First-principles data

Si: the Si(001) surface with 1 Si and 4 H added, structure 84ac94
functional: PBEsol
energy from the start: -0.28 eV

ZrO2: monoclinic ZrO2 with 1 N and 3 H added, and 2 O removed, in charge state +2, structure c1665f
functional: PBEsol
energy from the start: -0.56 eV

HfO2: monoclinic HfO2 with 2 N and 1 Si added, and 1 Hf and 1 O removed, structure eeaa5c
functional: PBEsol
energy from the start: -1.00 eV

GaN: GaN with 1 C, 1 Mg and 1 H added, and 1 Ga and 2 N removed, structure 5ac0a4
functional: PBEsol
energy from the start: -0.40 eV